Computed values

bare (0001)-oriented cobalt surface, adsorbed product of the step WF5* → WF4* + F* (earlier: WF6 dissociates at its bond to F), surface concentration Γ = 1.19 nm⁻² | r2SCAN on r2SCAN+rVV10 geometries (remark: the product may have lower forms) | work function after adsorption: 5.42 eV
bare (111)-oriented aluminum surface, intact adsorbed SiHCl3, surface concentration Γ = 0.91 nm⁻² | r2SCAN on r2SCAN+rVV10 geometries (remark: partly dissociated, with a bond stretched by over 18%; at best metastable, as a reacted form is lower) | work function after adsorption: 4.79 eV
bare (111)-oriented iridium surface, intact adsorbed SiMe3(NHSiMe3), surface concentration Γ = 0.98 nm⁻² | r2SCAN on r2SCAN+rVV10 geometries (remark: at best metastable, as a reacted form is lower) | work function after adsorption: 4.86 eV
bare NiSi(010), in the setting Pnma, whose b is the shortest axis, intact adsorbed Ta(NtBu)(NEt2)3, coverage 0.44 per nm² | r2SCAN on r2SCAN+rVV10 geometries (remark: the thin slab distorts; the surface is metastable, as it has a lower form) | work function after adsorption: 3.58 eV
bare (110)-oriented tungsten surface, adsorbed product of the step TiCl4 → TiCl3* + Cl*, surface concentration Γ = 0.88 nm⁻² | r2SCAN on r2SCAN+rVV10 geometries (remark: the product may have lower forms) | work function after adsorption: 4.97 eV
(0001) face of ruthenium with 25% of its hcp hollows filled by oxygen in a 2×2 superstructure, reacted ZnEt2 (split into C2H5Zn (on Ru) and C2H5 (on Ru)), surface concentration Γ = 0.57 nm⁻² | r2SCAN on r2SCAN+rVV10 geometries (remark: other products may be lower) | work function after adsorption: 4.78 eV
bare (111)-oriented copper surface, reacted WO2Cl2 (split into ClO2W (on Cu) and Cl (on Cu)), surface concentration Γ = 1.14 nm⁻² | r2SCAN on r2SCAN+rVV10 geometries (remark: other products may be lower) | work function after adsorption: 5.13 eV
bare, unpassivated (100) TiN, adsorbed product of the step SiMe3(NHSiMe3) → SiMe3* + NHSiMe3*, surface concentration Γ = 0.86 nm⁻² | r2SCAN on r2SCAN+rVV10 geometries (remark: the program warned about the relaxation's electronic state; the product may have lower forms) | work function after adsorption: 2.65 eV
distorted, bare (100) slab of cubic TaN, intact adsorbed SiCl4, surface concentration Γ = 0.65 nm⁻² | r2SCAN on r2SCAN+rVV10 geometries (remark: the thin slab distorts; the surface is metastable, as it has a lower form; partly dissociated, with a bond stretched by over 18%; at best metastable, as a reacted form is lower) | work function after adsorption: 4.03 eV
O(2×1)/Mo(110) with threefold-hollow adsorption at θ_O = 0.5, reacted SiH2(NEt2)2 (split into C8H21N2Si (on O) and H (on Mo)), surface concentration Γ = 0.55 nm⁻² | r2SCAN on r2SCAN+rVV10 geometries (remark: other products may be lower) | work function after adsorption: 4.35 eV